Mo2WO9 (P-3m1), at 7.5 GPa / DFT-PBEsol / (V − V0)/V0 -2.971 %